Calculated properties

CH3CH(CH3)NH2 on Co/Si-terminated CoSi2(110) by detailed balance with unit sticking on RPBE//rev-vdW-DF2 (remark: the same calculation in rev-vdW-DF2 missed its lab check on binding energies) → log₁₀ of the desorption rate coefficient in s⁻¹ at 200 °C 12.1, log₁₀ of the desorption rate coefficient in s⁻¹ at 300 °C 12.9, log₁₀ of the desorption rate coefficient in s⁻¹ at 400 °C 13.4
bare tetragonal SrTiO3(001), TiO2-ended, ordered monolayer of the sulfonic acid C8H18O3S (R-SO3H → RSO3* + H*, R = octyl, H* on a surface anion), areal density 2.2 nm⁻², 2-molecule supercell by optB88-vdW on rev-vdW-DF2 geometries (remark: this kind of calculation missed its lab check; such changes were mostly too negative) → coating-induced work function change Δφ from the vacuum level shift under flat-band conditions -0.07 eV
c-boron nitride, La-for-B substitution (LaB), N_defect = 1e20 cm^-3, charge state +2, free-carrier scattering omitted by HSE06 (partly with r2SCAN force constants) + T-matrix and Boltzmann transport (remark: the same calculation in r2SCAN missed its lab check on dopants that give free carriers; from a small supercell, whose images affect the defect strongly) → lattice thermal conductivity at 300 K with defect scattering from the mass difference only 341 W/m-K
gaseous CoCp(CO)(SMe2)⁻, doublet, in loosely held pieces, anion of: carbonyl(cyclopentadienyl)(dimethyl sulfide)cobalt by ωB97X-D3(BJ) → zero-point vibrational energy 4.561 eV
reaction MoO2(acac)2* → MoO2(CH3C(O)CHC(CH2)O)(acac)* + H* on Mo(321) precovered with 7.8 H per nm², 1.67 nm² cell, acac: acetylacetonate by optB88-vdW//rev-vdW-DF2 (remark: the same calculation in rev-vdW-DF2 missed its lab check on clean surfaces' barriers; the barrier may be far too high, as the path may not begin at the reactant's lowest pose; the clean surface was searched harder than the layer; further bonds break past the saddle) → change in transition-state energy from the clean surface, with both energies relative to the gas 1.23 eV
amorphous phase of In-Ga-Zn-O with 1:1:2 cation stoichiometry, In atom (with a share of the trapped electrons; neighbours O at 2.12, 2.18 and 2.50 Å; nearest metal Zn at 2.68 Å; 3.03 Å from the defect) at an O vacancy holding one H (charge -1; as H on metal; the missing O was bonded to 2 In and 2 Zn; nearest metals Zn at 1.9 Å, In at 2.1 Å, Zn at 2.7 Å, In at 3.0 Å and Ga at 3.2 Å) by HSE06 ΔSCF on r2SCAN geometries (remark: not checked against measurements; a learned potential made the glass; metals trap two of the electrons, and in HSE06 such forms are almost never as stable as charge +1; without the cell's charged background, about 0.2 eV higher per unit of positive charge) → indium 3d core-level binding energy minus its mean value in the film without defects 0.09 eV
adsorbed layer of O atoms on Si/Ti-terminated Ti5Si3(0001), 1.44 nm² of surface per periodic cell by rev-vdW-DF2 (remark: the surface itself rearranges; lies above a mixture of thinner and denser layers in rev-vdW-DF2) → surface work function at 14.6 adsorbates/nm² 5.33 eV, adsorbate Bader charge, averaged over the adlayer, at 14.6 adsorbates/nm² -1.40 e
metathesis reaction BCl2CH2CH3 + Zn(C2H5)2 → BCl(CH2CH3)2 + Zn(C2H5)Cl in the gas phase by ωB97X-D3(BJ) → d(B–C) of the new bond in the first product 1.57 Å, MBO(B–C) for the new bond in the first product 1.14, Hirshfeld charge of B in the first product 0.19 e, d(Zn–Cl) of the new bond in the second product 2.11 Å, Mayer bond order of the new Zn-Cl bond in the second product 1.02, Hirshfeld charge on Zn in the second product 0.50 e
germanium, Bi-S pair (BiGe–SGe), at the measured lattice, charge 0, spin 1/2, about Cs symmetry, nucleus: Ge with 3 Ge at 2.44 to 2.47 Å and 1 S at 2.67 Å, with the most spin by r2SCAN on HSE06 geometries (remark: this charge is never the stable one; sensitive to the k-mesh; the isotropic part lacks core polarization) → a_iso(⁷³Ge) -213 MHz, anisotropic ⁷³Ge hyperfine coupling constant b (A∥ = a + 2b) -15.1 MHz
amorphous ternary oxide containing gallium and zinc in a mole ratio of 1 to 2, H on metal at an O vacancy holding two H (charge 0) by LAK on r2SCAN geometries (remark: such values missed their lab check, which had only other elements; a learned potential made the glass; some sites include a lasting rearrangement of the glass) → ²H quadrupole coupling e²qQ/h (C_Q), average magnitude over 14 sites 0.068 MHz, ²H nuclear quadrupole coupling constant C_Q (absolute value, minimum over 14 sites) 0.043 MHz, unsigned quadrupolar coupling C_Q of the ²H nucleus, greatest value among 14 sites 0.103 MHz, 1σ width of the distribution of ²H quadrupolar coupling (C_Q) magnitudes over 14 sites 0.018 MHz, size of the quadrupole coupling C_Q of ²H, mean over the 6 sites where it's bonded to 1 Ga and 1 Zn 0.080 MHz, site-averaged ²H quadrupolar coupling magnitude abs(C_Q) over 5 sites bonded to 2 Zn 0.053 MHz
TaCl5/Si-terminated TaSi2(10-12) with an Ta precoverage of 17.7 nm⁻², 1.53 nm² of surface per periodic cell by rev-vdW-DF2 (remark: this method missed its lab check on clean surfaces; the surface itself rearranges; an adsorbed state may be short-lived; it may split as it lands; the layer has a lower arrangement that the search missed) → chemisorption or physisorption energy (negative if bound) -6.18 eV, shift in adsorption energy vs. the clean surface (positive if weaker) -4.36 eV
Ag_4 cluster on W(110) with a 1/2 ML (2×1) O overlayer in threefold hollows, lowest-lying isomer found, unreacted with the support by r2SCAN+rVV10 (remark: this method missed its lab check; a larger cell may hold a lower, longer shape) → average adatom–adatom binding energy per atom of the cluster, isolated-adatom reference (positive = attractive) 0.02 eV, energy cost of splitting off one atom as an isolated adatom -0.43 eV, ΔE per atom relative to bulk metal 0.64 eV, E_b/n relative to isolated gas-phase atoms (positive = bound) 2.53 eV, ΔE of fission into supported clusters of size 2 and 2 -0.39 eV
amorphous phase of In-Ga-Zn-O with 5:1:3 cation stoichiometry, In atom (bonded to 6 O at 2.14 to 2.29 Å), quenched sample no. 6, free of defects by LAK on r2SCAN geometries (remark: such values missed their lab check, which had only other elements; a learned potential made the glass) → C_Q (e²qQ/h) of ¹¹⁵In -137 MHz
metathesis reaction WO2Cl2 + SiH2I2 → WO2ClI + SiH2ClI in the gas phase by transition-state theory with Eckart tunneling on CCSD(T)//ωB97X-D3(BJ) (remark: not checked against measurements; its basis overbinds saddles with such heavy atoms, so the barrier is probably too low) → log₁₀ of the rate coefficient in cm³ molecule⁻¹ s⁻¹ at 100 °C in the high-pressure limit -28.0, log₁₀ of the rate coefficient in cm³ molecule⁻¹ s⁻¹ at 200 °C in the high-pressure limit -25.4, log₁₀ of the rate coefficient in cm³ molecule⁻¹ s⁻¹ at 300 °C in the high-pressure limit -23.6, log₁₀ of the rate coefficient in cm³ molecule⁻¹ s⁻¹ at 400 °C in the high-pressure limit -22.4
bare Rh(111), ordered monolayer of the phosphonic acid C10H6F17O3P (R-PO(OH)2 → RPO3* + H2, R = 1H,1H,2H,2H-perfluorodecyl), 2.3 molecules per nm², 1 per cell by rev-vdW-DF2 → number of gauche defects in the tails 0 per cell, average number of molecule–surface bonds 3 per molecule, average O(molecule)–Rh(surface) bond distance 2.06 Å
NiF2 surface with (110) orientation, reaction Ni* + F* + SiH4(g) → NiH* + SiH3F(g) at a top Ni atom (originally bonded to 5 F), simulation cell with a 1.20 nm² cross-section parallel to the surface by HSE06-D3(BJ)//r2SCAN+rVV10 (remark: not checked against measurements) → reaction energy of the ligand's uptake 0.01 eV
4H-carborundum, Ta-for-Si substitution (TaSi), 4H polytype, charge -1, spin 1, on the quasi-cubic site of Si, about C3v symmetry, nucleus: Si with 4 C at 1.86 to 1.91 Å, 3.31 Å from the atom with the most spin, mean of 3 alike by r2SCAN on HSE06 geometries → spin density integrated over the atom's Voronoi cell 0.019 electrons
hexagonal La2O3 [P-3m1], Co on La's site, charge -1, spin 3/2, about C3v symmetry, nucleus: O with 1 Co at 2.08 Å and 4 La at 2.33 to 3.24 Å, 2.08 Å from the atom with the most spin by HSE06 → a_iso(¹⁷O) -11.3 MHz, uniaxial hyperfine constant b of the oxygen-17 nucleus (A∥ = a + 2b) -2.83 MHz, C_Q(¹⁷O) -2.66 MHz, η_Q 0.00, spin density integrated over the atom's Voronoi cell 0.055 electrons, l = 0 projected spin population in the atom's PAW sphere 0.004 electrons
InGaZnO4 [P2/m], Tc on Ga's site, Ga and Zn ordered in rows, charge 0, spin 2, about Cs symmetry, nucleus: In with 6 O at 2.15 to 2.29 Å, 3.77 Å from the atom with the most spin by DD-PBE0 on HSE06 geometries (remark: the isotropic part lacks core polarization) → A_iso(¹¹⁵In) 9.81 MHz, ¹¹⁵In anisotropic HF coupling A_aniso (A∥ = A_iso + 2A_aniso) 0.72 MHz
monoclinic ZrO2 [P21/c], F on O's site next to Si on Zr's site, charge -1, on the O site with 4 Zr at 2.15 to 2.27 Å by r²SCAN (remark: such values missed their lab check) → initial-state ΔBE(O 1s) vs. defect-free crystal (single atom at r = 2.2 Å from defect center) 0.10 eV, initial-state O 1s core-level binding-energy shift relative to the perfect crystal (single atom 2.5 Å from the defect center, lower value of the 2 inequivalent sites at that distance) -0.67 eV, initial-state O 1s core-level shift (CLS, binding-energy scale) from pristine bulk for one atom in the shell 2.5 Å from the defect center, higher in value of the shell's 2 site classes -0.56 eV, initial-state ΔBE(O 1s) vs. defect-free crystal (single atom at r = 2.6 Å from defect center) -0.04 eV, initial-state ΔBE(O 1s) vs. defect-free crystal (single atom at r = 3.0 Å from defect center) 0.11 eV, initial-state O 1s core-level binding-energy shift relative to the perfect crystal (single atom 3.2 Å from the defect center, lower value of the 2 inequivalent sites at that distance) -0.71 eV
O-precovered Ru(0001) (9.8 O per nm²) with adsorbed HCO, 1.02 nm² of surface per periodic cell by rev-vdW-DF2 → net atoms-in-molecules (AIM) charge of the adsorbate -0.35 e, work function shift upon adsorption -0.15 eV, highest harmonic wavenumber of the adsorbate 2917 cm^-1
V_O defect in the vicinity of the interface between Al2O3 and the In-terminated (001) surface of InAs, 1.1 Å into the amorphous Al2O3 from interface 2, the lower cation-terminated (001) face of InAs against Al2O3, at a site bonded to 2 Al + 1 In by r²SCAN (remark: one site in one model; shallow levels aren't counted; a lower structure may be missing) → charge state with the lowest formation energy at every Fermi level in the InAs gap 2 e
pristine Ir(111), band of the symmetric C-H stretch of CH3 bonded to Ir (one mode per cell) at the reacting site before the step Me* + H* → CH4 (earlier: CH4 dissociates at a bond to H), cell covering 1.0 square nanometres by GGA-PBEsol (remark: such values missed their lab check in r2SCAN+rVV10) → harmonic vibrational wavenumber ν̃ 2934 cm^-1
amorphous GeSe2, reaction Se-Se + H2 → Se-H + H-Se of one molecule with one Se-Se bond, at one 2.34 Å bond picked as typical, with the attacked Se bonded to 1 Se and 1 Ge, and the leaving Se to 1 Se and 1 Ge at an angle of 102° to the bond by PBE0-D3(BJ) on r2SCAN+rVV10 geometries (remark: not checked against measurements; a learned potential made the glass) → energy of the pre-reaction complex relative to the gas-phase molecule and the bare glass 0.04 eV